DFT results

Q: What does PBE give for rhombohedral Bi (remark: doubtful)?
A: The density of states N(E) averaged over approximately E_F ± 0.2 eV is 0.075 states/eV per atom.

Task: estimate the PBE result for NbMoHfC [P-6m2].
Answer: density of states N(E) averaged over approximately E_F ± 0.2 eV 0.805 states/eV per atom

Q: What does PBEsol give for Al2NbTa [I4/mmm, #139]?
A: The density of states N(E) averaged over approximately E_F ± 0.2 eV is 0.424 states/eV per atom, the ⟨v_F⟩ is 5.893 10⁵ m/s, the free-carrier plasma energy averaged over all directions is 5.460 eV, the ħω_p,ab is 4.755 eV, the Drude plasma frequency for light polarized along c is 6.649 eV and the ρ × λ (directional average) is 11.80 10⁻¹⁶ Ω m².

Task: estimate the r2SCAN result for hexagonal close-packed Zr.
Answer: density of states N(E) averaged over approximately E_F ± 0.2 eV 0.828 states/eV per atom and ⟨v_F⟩ 3.821 10⁵ m/s

Q: What does PBEsol give for AlB2-type B2Y?
A: The density of states N(E) averaged over approximately E_F ± 0.2 eV is 0.330 states/eV per atom, the ⟨v_F⟩ is 6.010 10⁵ m/s, the modulus of elasticity (Hill average) is 368.1 GPa, the single-crystal elastic constant C11 is 381.6 GPa, the single-crystal elastic constant C12 is 47.52 GPa and the single-crystal elastic constant C13 is 87.26 GPa.

Q: What does r2SCAN give for AlB2-type TiB2 [P6/mmm]?
A: The density of states N(E) averaged over approximately E_F ± 0.2 eV is 0.122 states/eV per atom.

Task: estimate the r2SCAN result for AuGa2 [Fm-3m].
Answer: density of states N(E) averaged over approximately E_F ± 0.2 eV 0.292 states/eV per atom and ⟨v_F⟩ 11.62 10⁵ m/s

Task: estimate the PBE result for β1-Cu3Al [Fm-3m] (at 15 GPa).
Answer: density of states N(E) averaged over approximately E_F ± 0.2 eV 0.260 states/eV per atom and ⟨v_F⟩ 11.88 10⁵ m/s